{"compound": "RbSnSb", "space_group": "P3m1", "method": "TM", "formation energy [eV atom⁻¹]": -0.35}
{"compound": "Ag3VS2Se2", "space_group": "Cmm2", "method": "LDA", "remark": "doubtful: it includes the strain energy of another functional's geometry", "formation energy [eV atom⁻¹]": -0.31}
{"compound": "Hf2N (hafnium nitride)", "space_group": "Pnnm", "method": "WC", "remark": "doubtful: it includes the strain energy of another functional's geometry", "formation energy [eV atom⁻¹]": -1.34}
{"compound": "Hf2SnSe4Te2", "space_group": "P3m1", "method": "rVV10", "formation energy [eV atom⁻¹]": -0.80}
{"compound": "Co5Pt", "space_group": "Cmmm", "method": "GGA-PBEsol", "formation energy [eV atom⁻¹]": -0.02}
{"compound": "Ba2ScO4", "space_group": "I4/mmm", "method": "HSE", "formation energy [eV atom⁻¹]": -2.72}
{"compound": "HfRuNiSi2 (hafnium ruthenium nickel silicide)", "space_group": "I-4m2", "method": "RPA@r2SCAN", "remark": "doubtful: it includes the strain energy of another functional's geometry", "formation energy [eV atom⁻¹]": -0.63}
{"compound": "HfTeH2", "space_group": "R3m", "method": "r²SCAN", "formation energy [eV atom⁻¹]": -0.59}